{"compound": "Cr3Re4", "space_group": "I4/mmm", "method": "PET-OMat-S (machine-learned potential)", "lowest zone-center optical phonon frequency (negative if imaginary) [cm⁻¹]": 12.14}
{"compound": "VGaS₂", "space_group": "R3̄m", "method": "PET-OMAD-S (machine-learned potential)", "lowest zone-center optical phonon frequency (negative if imaginary) [cm⁻¹]": -38.81}
{"compound": "Cr₂FePtNi₂", "space_group": "P4mm", "method": "MACE-MPA-0 (machine-learned potential)", "lowest zone-center optical phonon frequency (negative if imaginary) [cm⁻¹]": 84.83}
{"compound": "CO2", "space_group": "P42/mnm", "system": "at 1 GPa", "method": "PET-MAD-S 1.6+D3(BJ) (machine-learned potential)", "lowest zone-center optical phonon frequency (negative if imaginary) [cm⁻¹]": 114.7}
{"compound": "Mg₂Y₃", "space_group": "P4/mmm", "method": "DFT (PBEsol)", "lowest zone-center optical phonon frequency (negative if imaginary) [cm⁻¹]": 50.38, "reflectance at 589 nm [%]": 57.22, "index of refraction at 589 nm": 2.765, "imaginary part of the refractive index at 589 nm": 3.417, "imaginary part of the refractive index at 193 nm": 2.144}
{"compound": "Ni₄Al", "space_group": "I4/m", "method": "EAM (force field)", "lowest zone-center optical phonon frequency (negative if imaginary) [cm⁻¹]": 162.7}
{"compound": "Sr₂AuGa", "space_group": "Amm2", "method": "DFT (PBEsol)", "lowest zone-center optical phonon frequency (negative if imaginary) [cm⁻¹]": 68.97}
{"compound": "Lu2C3N6", "space_group": "C2/m", "method": "PET-MAD-S 1.6 (machine-learned potential)", "lowest zone-center optical phonon frequency (negative if imaginary) [cm⁻¹]": 76.77}
{"compound": "Pt₁₀InPb", "space_group": "Pmmm", "method": "PET-MAD-S 1.6 (machine-learned potential)", "lowest zone-center optical phonon frequency (negative if imaginary) [cm⁻¹]": 36.09}
{"compound": "Ba₂IrCuCd₄", "space_group": "Amm2", "method": "PET-MAD-S 1.6 (machine-learned potential)", "lowest zone-center optical phonon frequency (negative if imaginary) [cm⁻¹]": 45.90}
{"compound": "ordered Ge₀.₈₇₅Si₀.₁₂₅", "space_group": "P4̄m2", "system": "+2% uniaxial deformation along [100], cell otherwise fixed", "method": "PET-OMAD-S (machine-learned potential)", "lowest zone-center optical phonon frequency (negative if imaginary) [cm⁻¹]": 68.28}
{"compound": "Ba₂SrCoSe₆", "space_group": "Fm3̄m", "method": "PET-OMat-S (machine-learned potential)", "lowest zone-center optical phonon frequency (negative if imaginary) [cm⁻¹]": -40.34}